Pt [Fm-3m], Ca on Pt's site at the intrinsic stacking fault on (111) by r²SCAN (remark: not checked against measurements) => segregation energy (on the site nearest the fault plane, negative if bound) -0.222 eV
GaN [P6$_3$mc], substitutional Cd on the Ga site at the (11$\bar{2}$0) prismatic stacking fault, shift vector 1/2[1$\bar{1}$01], supercell charge -1 by PBEsol on r2SCAN geometries (remark: not checked against measurements) => segregation energy (on the site nearest the fault plane, negative if bound) -0.273 eV
Sn in place of one Ni atom 0.7 Å below the Ni-terminated δ-Ni2Si(100) surface, axes b < a < c, Sn relaxes off the site by BEEF-vdW on rescaled rev-vdW-DF2 geometries (remark: the same calculation in rev-vdW-DF2 missed its lab check on pure metals; reference state: a host atom moved far off its site) => segregation energy (from the like site 3.8 Å deep, negative if this site is favored) -2.66 eV
Ru [P63/mmc], Rh on Ru's site at the top of the slip by 1/3[1-100] on (0001) by RPBE on r2SCAN geometries (remark: not checked against measurements; the reference site may not be converged) => segregation energy (on the site nearest the fault plane, negative if bound) -0.170 eV
TaSi$_2$ [P6$_2$22], silicon on the tantalum sublattice at the (0001) stacking fault, R = 1/6[2$\bar{1}$$\bar{1}$0] by PBEsol on r2SCAN geometries (remark: not checked against measurements; a lower structure may be missing) => segregation energy (on the site nearest the fault plane, negative if bound) -0.040 eV
SiC [F-43m], interstitial Li at the antiphase boundary on (110), after sliding sideways from the ideal structure, charge +1 by HSE06 on r2SCAN geometries (remark: not checked against measurements) => segregation energy (on the lowest site in the fault, negative if bound) 0.390 eV, segregation energy (on the lowest site near the fault, negative if bound) -0.035 eV
ScAl$_3$ [Pm$\bar{3}$m], hafnium on an aluminum site at an antiphase domain boundary lying on (111), R = 1/2[1$\bar{1}$0] by PBEsol on r2SCAN geometries (remark: not checked against measurements) => segregation energy (on the site nearest the fault plane, negative if bound) -0.334 eV, segregation energy (on the lowest site near the fault, negative if bound) -1.520 eV
Cu [Fm$\bar{3}$m], He_i at the (111) ESF by PBEsol on r2SCAN geometries (remark: not checked against measurements) => segregation energy (on the lowest site in the fault, negative if bound) -0.056 eV
Si [Fd-3m], interstitial K at the extrinsic stacking fault on (111), charge +1 by r2SCAN (VASP) (remark: not checked against measurements) => segregation energy (on the lowest site in or beside the fault, negative if bound) -1.603 eV
Mo_Si defect 0.6 Å beneath the Co/Si-terminated (100) surface of CoSi by BEEF-vdW on rescaled rev-vdW-DF2 geometries (remark: the same calculation in rev-vdW-DF2 missed its lab check on pure metals) => segregation energy (from the like site 4.4 Å deep, negative if this site is favored) -0.48 eV
Au [Fm$\bar{3}$m], Mg substituting for Au at an intrinsic stacking fault (ISF) on (111) by r2SCAN (VASP) (remark: not checked against measurements) => segregation energy (on the site nearest the fault plane, negative if bound) -0.010 eV
InAs [F$\bar{4}$3m], C substituting for As at an intrinsic stacking fault (ISF) on (111), net charge -1 e by HSE06 on r2SCAN geometries (VASP) (remark: not checked against measurements; uncertain by about 0.005 eV from the potential step across the fault) => segregation energy (on the site nearest the fault plane, negative if bound, from the side of the polar fault on which the guest's energy is lower) 0.033 eV, segregation energy (on the lowest site near the fault, negative if bound, from the side of the polar fault on which the guest's energy is lower) 0.007 eV